compound & space group & system & functional & remark & result \\
\hline
indium aluminum nitride (InAl$_3$N$_4$) & P3m1 & +2% uniaxial deformation along [0001] & r²SCAN & - & lowest optical phonon frequency at Γ (imaginary shown as negative) 98.61 cm⁻¹; lattice thermal conductivity (κ$_{xx}$ + κ$_{yy}$ + κ$_{zz}$)/3 at 300 K 95.04 W/(m K); phonon thermal conductivity perpendicular to the c-axis at 300 K 120.2 W/(m K); c-axis component of the lattice thermal conductivity tensor at 300 K 44.67 W/(m K); average κ$_L$ at 300 K (isotopically pure) 95.59 W/(m K) \\
indium gallium phosphide (InGa$_3$P$_4$) & Pm & at a pressure of 1.5 GPa & r²SCAN & - & lowest optical phonon frequency at Γ (imaginary shown as negative) 59.99 cm⁻¹ \\
Sr$_4$GeTeI$_2$ & P2/m & -1.5% uniaxial deformation along [100] & r²SCAN & - & lowest optical phonon frequency at Γ (imaginary shown as negative) 39.91 cm⁻¹ \\
copper silver silicide (Cu$_5$AgSi) & P4/mmm & - & GGA-PBEsol & - & lowest optical phonon frequency at Γ (imaginary shown as negative) 90.57 cm⁻¹ \\
TaAu$_5$ intermetallic & C2/m & at a pressure of 3 GPa & PET-OMAD-S (machine-learned potential) & - & lowest optical phonon frequency at Γ (imaginary shown as negative) 41.73 cm⁻¹ \\
HfSSe & P3m1 & -1% biaxial strain in the (0001) plane & PET-OMAD-S+D3(BJ) (machine-learned potential) & - & lowest optical phonon frequency at Γ (imaginary shown as negative) 21.72 cm⁻¹ \\
lanthanum nickel oxide (La$_2$NiO$_2$) & I4/mmm & at the lattice parameters of La$_2$NiN$_2$ & HSE12 & - & lowest optical phonon frequency at Γ (imaginary shown as negative) 99.74 cm⁻¹ \\
K2MgTiTe4 & I-42m & - & PET-OMAD-S (machine-learned potential) & - & lowest optical phonon frequency at Γ (imaginary shown as negative) 53.68 cm⁻¹ \\
GaAlNP & P3m1 & -0.75% uniaxial strain along [11-20] & SOGGA11 & - & lowest optical phonon frequency at Γ (imaginary shown as negative) 69.01 cm⁻¹ \\
lithium yttrium telluride (LiYTe$_2$) & I4$_1$/amd & - & WC & - & lowest optical phonon frequency at Γ (imaginary shown as negative) 38.18 cm⁻¹ \\
NaO$_2$Cl & C2/c & ε = +1% along [001], all other strain components zero & r2SCAN+D3(BJ) & - & lowest optical phonon frequency at Γ (imaginary shown as negative) 80.89 cm⁻¹; ε$_∞$ (isotropic average) 2.586; long-wavelength index of refraction (isotropic average) 1.608 \\
AgVF6 & C2/m & - & GGA-PBEsol & doubtful & lowest optical phonon frequency at Γ (imaginary shown as negative) -34.87 cm⁻¹; ε$_∞$ (isotropic average) 4.499; long-wavelength index of refraction (isotropic average) 2.121 \\
Ni$_3$In$_2$Se$_2$ shandite & - & -1.5% (11-20) biaxial strain & PET-OMAD-S (machine-learned potential) & - & lowest optical phonon frequency at Γ (imaginary shown as negative) 82.17 cm⁻¹ \\
VBiO5 & C2/c & on the lattice of VSbO5 & r²SCAN & - & lowest optical phonon frequency at Γ (imaginary shown as negative) 24.93 cm⁻¹ \\
Y$_3$SbTe$_2$ & Immm & - & MACE-MPA-0 (machine-learned potential) & - & lowest optical phonon frequency at Γ (imaginary shown as negative) 42.24 cm⁻¹ \\
BaPbBiTaO6 & Cm & - & GGA-PBEsol & - & lowest optical phonon frequency at Γ (imaginary shown as negative) 34.68 cm⁻¹; ε$_∞$ (isotropic average) 6.388; long-wavelength index of refraction (isotropic average) 2.527 \\